r2SCAN gives RbGeSiH (Pmn21) a ρ$_{calc}$ of 3.41 g/cm3, a decomposition energy (negative if stable) of 38 meV/atom and a cohesive energy E$_c$ of 3.06 eV atom⁻¹. r2SCAN+rVV10 gives Cs2NaSbCl6 (R3m) a ρ$_{calc}$ of 2.34 g/cm3, a decomposition energy (negative if stable) of 193 meV/atom and a cohesive energy E$_c$ of 3.01 eV atom⁻¹. PBEsol gives ordered AuGa$_{0.5}$Al$_{1.5}$ (#224) a ρ$_{calc}$ of 8.31 g/cm3 and a density of states at the Fermi level of 0.30 per eV per atom. r2SCAN predicts that LiBi$_3$O$_4$I$_2$ (#38) has a ρ$_{calc}$ of 7.51 g/cm3, a decomposition energy (negative if stable) of -36 meV/atom and a cohesive energy E$_c$ of 3.55 eV atom⁻¹. r2SCAN+rVV10 predicts that Sr$_2$TaN$_3$ (#36) has a ρ$_{calc}$ of 6.90 g/cm3, a decomposition energy (negative if stable) of 21 meV/atom and a cohesive energy E$_c$ of 5.82 eV atom⁻¹. r2SCAN predicts that BaZnOS (#63) has a ρ$_{calc}$ of 5.33 g/cm3, a decomposition energy (negative if stable) of -22 meV/atom and a cohesive energy E$_c$ of 4.38 eV atom⁻¹. r2SCAN+rVV10 gives KBSe$_2$ (#15) a ρ$_{calc}$ of 3.51 g/cm3, a decomposition energy (negative if stable) of 42 meV/atom and a cohesive energy E$_c$ of 3.87 eV atom⁻¹. LDA gives Sc$_2$ZrO$_5$ (#2) a ρ$_{calc}$ of 4.82 g/cm3. r2SCAN gives Sn3Se2Br2 (P21/m) a ρ$_{calc}$ of 5.14 g/cm3, a decomposition energy (negative if stable) of 24 meV/atom and a cohesive energy E$_c$ of 3.09 eV atom⁻¹. r2SCAN predicts that Li$_2$ReRu$_2$Ir$_3$ (#187) has a ρ$_{calc}$ of 14.76 g/cm3, a decomposition energy (negative if stable) of 105 meV/atom, a cohesive energy E$_c$ of 5.71 eV atom⁻¹ and a density of states at the Fermi level of 0.83 per eV per atom. r2SCAN+rVV10 predicts that HgGeTe$_5$ (#82) has a ρ$_{calc}$ of 6.63 g/cm3, a decomposition energy (negative if stable) of 28 meV/atom and a cohesive energy E$_c$ of 2.52 eV atom⁻¹. r2SCAN gives ZrMo$_5$Tc$_6$ (#123) a ρ$_{calc}$ of 10.42 g/cm3, a cohesive energy E$_c$ of 5.98 eV atom⁻¹ and a density of states at the Fermi level of 0.852 per eV per atom.